Al1 Ru1 Ti1 (Amm2) (-3% uniaxial deformation along [001]) was studied in r2SCAN+rVV10, where its density of states within about 0.4 eV of the Fermi level equals 0.958 states/eV per atom.
Ca2MgTl4Al2 (P-1) (P-1 order with 67% unlike pairs) was studied in DFT (r2SCAN), where its density of states within about 0.4 eV of the Fermi level equals 0.363 states/eV per atom.
Within DFT (r2SCAN), Al6 Cr1 Hf1 (P4/mmm) (parallel spin configuration) is found to have a density of states within about 0.4 eV of the Fermi level of 0.322 states/eV per atom, a spin polarisation near the Fermi level of -22.27 % and a largest spin moment on one atom of 2.758 μB.
Ge1 S1 Sc6 Te4 (C2/m) was studied in hybrid DFT (HSE06), where its density of states within about 0.4 eV of the Fermi level equals 0.417 states/eV per atom.
Within DFT (PBEsol), Al1 Hf1 N6 Zr4 (C2/m) (-0.5% equibiaxial strain in (001)) is found to have a density of states within about 0.4 eV of the Fermi level of 0.279 states/eV per atom, an energy relative to the unstrained cell of 0.795 meV/atom and a mean in-plane stress, positive in tension of -1.936 GPa.
Within mTASK, Se6 Sn7 Te1 (C2/m) (using the Ge₇Se₆Te cell parameters) is found to have a density of states within about 0.4 eV of the Fermi level of 0.073 states/eV per atom.
Within WC, Sn2 Te8 Ti1 W1 (C2/m) is found to have a density of states within about 0.4 eV of the Fermi level of 0.659 states/eV per atom.
Within DFT (PBEsol), Sr2NiSi3 (P-62m) (on the lattice of Ba2NiSi3) is found to have a density of states within about 0.4 eV of the Fermi level of 0.353 states/eV per atom.
CaPt3CuB (P6/mmm) was studied in DFT-LDA, where its density of states within about 0.4 eV of the Fermi level equals 0.267 states/eV per atom.
Al4 As1 Ga2 N5 (P3m1) was studied in r2SCAN+rVV10, where its density of states within about 0.4 eV of the Fermi level equals 0.151 states/eV per atom.
Sb8 Te3 (R3̄m) was studied in optPBE-vdW, where its density of states within about 0.4 eV of the Fermi level equals 0.188 states/eV per atom.
Au2 Ca3 Sb4 Zn2 (P3̄m1) was studied in WC, where its density of states within about 0.4 eV of the Fermi level equals 0.140 states/eV per atom.